Computed values

[r2SCAN+rVV10] free-standing Hf0.5Zr0.5O2 slab (parent phase: monoclinic P21/c, orientation: (-101), cation layers: 8), Hf and Zr alternating plane by plane, 3 surface O swapped one-for-one for NH on each side of a cell of area 35 Å² (remark: not checked against measurements): expansion (+) or contraction (−) of the 1–2 cation layer spacing relative to bulk (numbering starts at the outermost layer, both faces averaged) = -20.7 %, expansion (+) or contraction (−) of the 2–3 cation layer spacing relative to bulk (numbering starts at the outermost layer, both faces averaged) = 2.2 %, expansion (+) or contraction (−) of the 3–4 cation layer spacing relative to bulk (numbering starts at the outermost layer, both faces averaged) = 1.6 %, expansion (+) or contraction (−) of the 4–5 cation layer spacing relative to bulk (numbering starts at the outermost layer, both faces averaged) = 0.9 %
[r2SCAN+rVV10] Pca2_1 ZrO2 (011) slab in vacuum (4 cation layers), polar axis: c, supercell: 1x2, area: 76 Å², O²⁻ moved from − face to + face: 1 per supercell, face signs: as-cut polarization (remark: not checked against measurements; the film left that phase as it relaxed, and what it became depends on the search): deviation of the cation interplanar spacing d_1,2 from its bulk value (planes indexed from the surface with positive polarization charge) = -42.8 %, deviation of the cation interplanar spacing d_2,3 from its bulk value (planes indexed from the surface with positive polarization charge) = 38.7 %, deviation of the cation interplanar spacing d_3,4 from its bulk value (planes indexed from the surface with positive polarization charge) = -25.6 %
[r2SCAN+rVV10] a free-standing (111) film of 3 cation layers cut from monoclinic (P21/c) HfO2, with 4 × (O replaced by 2 F) on each face per 49 Å² cell (remark: not checked against measurements): expansion (+) or contraction (−) of the 1–2 cation layer spacing relative to bulk (numbering starts at the outermost layer, both faces averaged) = 0.3 %
[r2SCAN+rVV10] free-standing (100)-cut membrane of rutile-structured SnO2 (P42/mnm) comprising 6 cationic layers, 2×1 supercell, 2 HCl adsorbed on each surface per 30 Å² cell (remark: not checked against measurements): expansion (+) or contraction (−) of the 1–2 cation layer spacing relative to bulk (numbering starts at the outermost layer, both faces averaged) = 0.5 %, expansion (+) or contraction (−) of the 2–3 cation layer spacing relative to bulk (numbering starts at the outermost layer, both faces averaged) = 0.2 %, expansion (+) or contraction (−) of the 3–4 cation layer spacing relative to bulk (numbering starts at the outermost layer, both faces averaged) = 0.2 %
[r2SCAN+rVV10] freestanding GaN thin film with (0001) orientation and 6 cation layers derived from the wurtzite structure (P63mc), 2×2 surface unit cell, area 35 Å², 3 Cl⁻ added to the positively charged face and an equal number of H⁺ to the negatively charged face (remark: not checked against measurements): deviation of the cation interplanar spacing d_1,2 from its bulk value (planes indexed from the surface with positive polarization charge) = 0.7 %, deviation of the cation interplanar spacing d_2,3 from its bulk value (planes indexed from the surface with positive polarization charge) = 0.0 %, deviation of the cation interplanar spacing d_3,4 from its bulk value (planes indexed from the surface with positive polarization charge) = -0.1 %, deviation of the cation interplanar spacing d_4,5 from its bulk value (planes indexed from the surface with positive polarization charge) = -0.1 %, deviation of the cation interplanar spacing d_5,6 from its bulk value (planes indexed from the surface with positive polarization charge) = 0.1 %
[r2SCAN+rVV10] freestanding ZnO thin film with (0001) orientation and 5 cation layers derived from the wurtzite structure (P63mc), bare, faces named by its polarization as cut (remark: this method missed its lab check; the film left that phase as it relaxed, and what it became depends on the search): deviation of the cation interplanar spacing d_1,2 from its bulk value (planes indexed from the surface with positive polarization charge) = -8.8 %, deviation of the cation interplanar spacing d_2,3 from its bulk value (planes indexed from the surface with positive polarization charge) = -7.0 %, deviation of the cation interplanar spacing d_3,4 from its bulk value (planes indexed from the surface with positive polarization charge) = -6.7 %, deviation of the cation interplanar spacing d_4,5 from its bulk value (planes indexed from the surface with positive polarization charge) = -8.9 %
[r2SCAN+rVV10] freestanding corundum-type Ga2O3 (α phase, R-3c) nanosheet with (01-12) faces and a thickness of 8 cation layers, indices defined for lattice constants 5.0, 5.0, 13.4 Å, nothing adsorbed (remark: this method missed its lab check): expansion (+) or contraction (−) of the 1–2 cation layer spacing relative to bulk (numbering starts at the outermost layer, both faces averaged) = -10.2 %, expansion (+) or contraction (−) of the 2–3 cation layer spacing relative to bulk (numbering starts at the outermost layer, both faces averaged) = 3.2 %, expansion (+) or contraction (−) of the 3–4 cation layer spacing relative to bulk (numbering starts at the outermost layer, both faces averaged) = -1.3 %, expansion (+) or contraction (−) of the 4–5 cation layer spacing relative to bulk (numbering starts at the outermost layer, both faces averaged) = 0.1 %
[r2SCAN+rVV10] a free-standing (111) film of 5 cation layers cut from cubic (fluorite, Fm-3m) CeO2, with 1 NH3 taken up on each face per 51 Å² cell (remark: not checked against measurements): expansion (+) or contraction (−) of the 1–2 cation layer spacing relative to bulk (numbering starts at the outermost layer, both faces averaged) = -0.5 %, expansion (+) or contraction (−) of the 2–3 cation layer spacing relative to bulk (numbering starts at the outermost layer, both faces averaged) = 0.1 %
[r2SCAN+rVV10] freestanding TiO2 thin film with (100) surfaces and 2 cation layers derived from the orthorhombic α-PbO2-type structure (Pbcn), indices defined for lattice constants 4.5, 5.5, 4.9 Å, nothing adsorbed (remark: this method missed its lab check; the film left that phase as it relaxed, and what it became depends on the search): expansion (+) or contraction (−) of the 1–2 cation layer spacing relative to bulk (numbering starts at the outermost layer, both faces averaged) = -4.1 %
[r2SCAN+rVV10] a free-standing (10-10) film of 6 cation layers cut from wurtzite (P63mc) AlN, 2×1 cell, with 2 H2O taken up on each face per 31 Å² cell (remark: not checked against measurements): expansion (+) or contraction (−) of the 1–2 cation layer spacing relative to bulk (numbering starts at the outermost layer, both faces averaged) = 0.5 %, expansion (+) or contraction (−) of the 2–3 cation layer spacing relative to bulk (numbering starts at the outermost layer, both faces averaged) = 0.1 %, expansion (+) or contraction (−) of the 3–4 cation layer spacing relative to bulk (numbering starts at the outermost layer, both faces averaged) = 0.0 %
[r2SCAN+rVV10] 6-cation-layer free-standing (-201) slab of C2/m θ-Al2O3, indices defined for lattice constants 11.8, 2.9, 5.6 Å, nothing adsorbed (remark: this method missed its lab check): expansion (+) or contraction (−) of the 1–2 cation layer spacing relative to bulk (numbering starts at the outermost layer, both faces averaged) = -9.0 %, expansion (+) or contraction (−) of the 2–3 cation layer spacing relative to bulk (numbering starts at the outermost layer, both faces averaged) = 0.8 %, expansion (+) or contraction (−) of the 3–4 cation layer spacing relative to bulk (numbering starts at the outermost layer, both faces averaged) = -2.1 %